r2SCAN predicts that S-for-Al substitution at the Σ5 (310)[001] symmetric tilt grain boundary in RhAl of CsCl type (substituted for Al where the boundary is most open, one solute atom per 0.84 nm² of grain boundary) (remark: not checked against measurements) has a segregation energy from a substitutional site in bulk RhAl (negative if bound) of -1.83 eV.